r2SCAN predicts that cubic Cs₃AlF₆ has a net magnetic moment of 0.00 μB per atom. r2SCAN predicts that Ir₃Zn (space group P6₃/mmc) has a net magnetic moment of 0.00 μB per atom. r2SCAN predicts that CaAcAgSi₂ (space group Cmcm) has a net magnetic moment of 0.00 μB per atom. r2SCAN gives CaRhSi (space group Pnma) a net magnetic moment of 0.00 μB per atom. r2SCAN predicts that Co₄Zn₃Ge₃ (space group C222) has a net magnetic moment of 0.11 μB per atom. r2SCAN gives NaRa₃SbO₆ (space group R3̄c) a net magnetic moment of 0.00 μB per atom. vdW-DF3-opt2 gives Ac2AsBr2 (space group P-3m1) a net magnetic moment of 0.00 μB per atom. PBE gives LaB₂ (space group P6/mmm) a net magnetic moment of 0.00 μB per atom. r²SCAN+rVV10 predicts that Ba₂Ru₃ZnP₄ (space group P4₂/mcm) has a net magnetic moment of 0.00 μB per atom. r²SCAN+rVV10 gives Zn₂GeSe₄ (space group I4̄2m) a net magnetic moment of 0.00 μB per atom. r²SCAN+rVV10 predicts that AgTi₂TaS₆ (space group P3m1) has a net magnetic moment of 0.00 μB per atom. r²SCAN+rVV10 gives BeInF5 (space group P-1) a net magnetic moment of 0.00 μB per atom. r²SCAN+rVV10 predicts that α-ZrNCl (space group Pmmn) has a net magnetic moment of 0.00 μB per atom. r²SCAN+rVV10 predicts that Sn2GeN4 (space group Fd-3m) has a net magnetic moment of 0.00 μB per atom. r²SCAN+rVV10 predicts that Cs3As2Cl9 (space group R3m) has a net magnetic moment of 0.00 μB per atom. PBEsol gives Lu₃InSe₆ (space group Fdd2) a net magnetic moment of 0.00 μB per atom. r²SCAN+rVV10 gives ThCl₄ (space group I4₁/amd) a net magnetic moment of 0.00 μB per atom. r²SCAN+rVV10 gives BaThAu₄ (space group P6/mmm) a net magnetic moment of 0.00 μB per atom. r²SCAN+rVV10 gives IrSn₂ (space group Fm3̄m) a net magnetic moment of 0.00 μB per atom. r2SCAN predicts that ordered Cs₀.₅K₀.₅MgF₃ (space group P6̄m2) has a net magnetic moment of 0.00 μB per atom. r²SCAN+rVV10 predicts that Mg₂PoTe (space group P3m1) has a net magnetic moment of 0.00 μB per atom. r²SCAN+rVV10 gives Au2Bi (space group Fd-3m) a net magnetic moment of 0.00 μB per atom. r2SCAN predicts that Heusler Cu₂TiIn has a net magnetic moment of 0.00 μB per atom. r2SCAN gives HfBe (space group Cmcm) (remark: the magnetic order is undecided) a net magnetic moment of 0.15 μB per atom.